Crystal  Symmetry  Functional  E above hull [meV per atom]  Cohesive energy (E_coh) [eV atom⁻¹]  Density ρ [g/cm³]  Formation enthalpy with spin-orbit coupling [eV atom⁻¹]
BiGaTe₂  R-3m, #166  r2SCAN+rVV10  111  2.86  7.32  -0.182